- bromine-modified amorphous InGaZnO4 (bare starting surface, 6.0 substitutions/nm², each replacing one O with 2 Br), reaction O(surface) + 2 HBr(g) → 2 Br(surface) + H2O(g), surface area of 1.16 nm² per cell: HSE06//r2SCAN+rVV10 (remark: not checked against measurements; a rebuilt layer, which a real surface needn't reach; one patch of a glass that a learned potential made) mean energy of reaction for building up this coverage from zero -2.11 eV, mean energy of reaction for raising the coverage from 3.4 per nm² to this value -1.71 eV
- gas-phase reaction Nb(OEt)5 + HF → NbF(OEt)4 + EtOH: r2SCAN-D4//PBE0-D3(BJ) (remark: not checked against measurements) ΔH(298 K) of reaction -45.9 kJ mol⁻¹
- subsurface H_i beneath Al/Ir-terminated IrAl(110), hydrogen overlayer of 9.8 atoms/nm² (5 per cell), most loosely bound atom at its most stable interstitial site 2.15–4.3 Å deep, others left adsorbed: rev-vdW-DF2 lowest of the three vibrational frequencies of H (host atoms fixed) 760 cm⁻¹, middle of the three vibrational frequencies of H (host atoms fixed) 932 cm⁻¹, vibrational wavenumber of H in the frozen host (highest of its three modes) 1911 cm⁻¹
- gas-phase reaction Ir(MeCp)(CO)2 + H2 → IrH(CO)2 + MeCpH: CCSD(T)//PBE0-D3(BJ) (remark: not checked against measurements) ΔH(298 K) of reaction 210.1 kJ mol⁻¹